Ta$_{3}$B$_{2}$ in P4/mbm, No. 127 by r²SCAN+rVV10 => volume 12.5 Å³ per atom
K$_{3}$TaO$_{4}$ in Fmm2, No. 42 by HSE => calculated minimum direct band gap 5.48 eV, calculated band gap with SOC 5.36 eV, density ρ 3.86 g/cm³, signed distance to the hull of all other phases (positive above) 38 meV per atom
Fe$_{2}$CoAl in Pmmm, No. 47 by r²SCAN => volume 11.8 Å³ per atom
Zr$_{5}$CuBi$_{3}$ in P6$_{3}$/mcm, No. 193 by r²SCAN => net spin moment 0.00 Bohr magnetons per atom
Sr$_{6}$CdZr(BO$_{3}$)$_{6}$ in R$\bar{3}$, No. 148 by HSE => calculated minimum direct band gap 5.99 eV, calculated band gap with SOC 5.92 eV
Sr3Y2Ge3O12 in Ia-3d by r²SCAN => E$_{form}$ -2.90 eV per atom
CuTaS$_{3}$ in Pnma, No. 62 by r²SCAN => r2SCAN-BTE phonon thermal conductivity at 300 K, maximised over all directions 15.08 W m⁻¹ K⁻¹
LiSi$_{2}$N$_{3}$ in Cmc2$_{1}$, No. 36 by HSE (remark: without LO-TO splitting) => ω$_{max}$(Γ) 1088 cm-1
Rb$_{2}$AgCrCl$_{6}$ in Fm$\bar{3}$m, No. 225 by r²SCAN => volume 25.8 Å³ per atom
ZnInAsTe in R3m, No. 160 by r²SCAN with spin-orbit coupling => r²SCAN valence-band split-off gap Δ$_{so}$ 0.530 eV, valence-band-edge spin splitting calculated with r²SCAN 0.000 meV, linear spin-splitting coefficient at the valence band maximum (r2SCAN) 0.02 eV Å, r2SCAN Rashba fraction of the VBM spin texture 0.00 %, CBM spin splitting (r2SCAN) 7 meV
KMgH3 in Pm-3m by r²SCAN+rVV10 => E$_{form}$ -0.38 eV per atom
LiY$_{3}$Te$_{4}$ in I4/mmm, No. 139, wavelength: 633, thickness: 10 by GGA-PBEsol => variation of reflectance R with polarisation at 633 nm 2 points, spectrally averaged (400–700 nm) volume-normalised absorption of a small nanosphere in water 8.2 μm² per μm³, spectrally averaged (700–1350 nm) volume-normalised absorption of a small nanosphere in water 17.1 μm² per μm³, mean interband contribution to Im ε between 800 and 2500 nm 5.5
PbSb$_{2}$Te$_{4}$ in R$\bar{3}$m, No. 166 by Boltzmann equation in r²SCAN+rVV10 => relative coherence contribution to the lattice thermal conductivity at 300 K (BTE, r2SCAN) 18.53 %, ratio of maximum to minimum directional lattice thermal conductivity at 300 K from the Boltzmann transport equation with the r2SCAN functional 2.35, 300 K lattice thermal conductivity (LTC) in the lowest-κ direction from r2SCAN Boltzmann transport calculations 0.56 W m⁻¹ K⁻¹, average phonon linewidth-to-frequency ratio at 300 K from the Boltzmann transport equation with r2SCAN 3.90 %, BTE-calculated mean phonon thermal conductivity κ$_{ph}$ at 300 K using the r²SCAN functional 1.06 W m⁻¹ K⁻¹
Ca$_{4}$RuO$_{6}$ in R$\bar{3}$c, No. 167 by r²SCAN => shear elastic modulus 60 GPa, Young's modulus 153 GPa
Mg$_{2}$Cd$_{2}$TeSe$_{3}$ in C2, No. 5 by DD-r²SCANH with spin-orbit coupling => calculated bandgap 2.86 eV
Zr3VFe8 in R3m, (11-23) surface by r²SCAN => E$_{surf}$ 2.46 J/m²